MnVO3(AsO4) (space group P1), element: Mg by the filling of voids (a learned potential's choice of filling) => inserted Mg per f.u. 1